Simulation summary

DFT (LDA) predicts that ordered PtGe$_{0.25}$Si$_{0.75}$ (Pm) has a mean density of states in a window of roughly ±0.4 eV centred on E$_F$ of 0.246 states/eV per atom. RPBE predicts that ZnPb (P4/mmm) (remark: doubtful: the k-mesh, or the interpolation on it, may be too coarse) has a mean density of states in a window of roughly ±0.4 eV centred on E$_F$ of 0.460 states/eV per atom. DFT-PBEsol predicts that a neutral Ge vacancy in Sr2Cu2SiGe (Pmm2) (24-atom cell) has a mean density of states in a window of roughly ±0.4 eV centred on E$_F$ of 0.486 states/eV per atom. DFT-PBEsol gives a neutral B vacancy in AlB2-type CrB2 (P6/mmm) (24-atom cell) a mean density of states in a window of roughly ±0.4 eV centred on E$_F$ of 0.606 states/eV per atom, a total spin magnetic moment of the cell of 0.000 Bohr magnetons and a largest on-site spin moment of 0.631 Bohr magnetons. DFT-PBEsol predicts that sodium thallide (NaTl) (Fd$\bar{3}$m) has a mean density of states in a window of roughly ±0.4 eV centred on E$_F$ of 0.352 states/eV per atom. DFT-PBEsol predicts that a substitutional Bi impurity at the Hf site in ordered Hf$_{0.5}$Zr$_{0.5}$N (P$\bar{3}$m1) (1/8 substitution) has a mean density of states in a window of roughly ±0.4 eV centred on E$_F$ of 0.258 states/eV per atom. DFT-PBEsol predicts that Y substituting for Sr in SrAl4 (I4/mmm) (1 in 5) has a mean density of states in a window of roughly ±0.4 eV centred on E$_F$ of 0.345 states/eV per atom. AM05 gives Si11PC4 (Imm2) a mean density of states in a window of roughly ±0.4 eV centred on E$_F$ of 0.160 states/eV per atom.